First-principles data

SiGe3 (space group No. 156), (0001) biaxial strain, ε = -1.5% by r2SCAN => energy relative to the unstrained cell 6.880 meV/atom, mean in-plane stress, positive in tension -3.043 GPa
Sr2Ta2O7 (space group No. 36), +0.75% [010] uniaxial strain by PBEsol => energy relative to the unstrained cell 0.267 meV/atom, uniaxial stress, positive in tension 1.162 GPa